Computed values

monoclinic Nb3V3O8 (No. 10) (double counting: following, bands: r2scan, kelvin: 600, wavelength: 633) was studied in r2SCAN+DMFT at 600 K with no U on the anions, paramagnetic, at long wavelengths, where its n(ω→0) from DMFT equals 3.21. orthorhombic Nb6IrSi (113) (No. 53) was studied in r2SCAN, where its surface energy per unit area equals 2.47 J/m². Co6Al5Si (Cmmm) was studied in r2SCAN, where its TDDFT absorption depth at 30.4 nm equals 25.4 nm, its TDDFT absorption depth at 58.4 nm equals 10.5 nm, its TD-DFT reflectivity R at λ = 30.4 nm equals 0.54 % and its TD-DFT reflectivity R at λ = 58.4 nm equals 18.1 %. tetragonal AuAlSnTe4 (No. 82) was studied in HSE06+D3, where its theoretical bandgap energy equals 0.76 eV. Within r2SCAN+U, tetragonal NpWO6 (No. 129) (remark: the magnetic order is undecided) is found to have a largest atomic magnetic moment of 0.77 μB, a μ0M of 0.00 T and an energy gain of the FM state over the most stable alternative spin configuration of 0.0 meV per magnetic atom. Within r2SCAN with the coupling to phonons, rhombohedral Zr2BSe (No. 166) (spin-orbit: if heavy) is found to have an electronic heat capacity coefficient calculated with r2SCAN, after any correction for spin-orbit interaction of 4.16 mJ/(mol K²). orthorhombic MgSnAs8 (No. 20) was studied in HSE06, where its theoretical bandgap energy equals 0.00 eV. Within r2SCAN with the coupling to phonons, ZrNb2 (P4/nmm) is found to have an electronic heat capacity coefficient calculated with r2SCAN, after any correction for spin-orbit interaction of 27.98 mJ/(mol K²).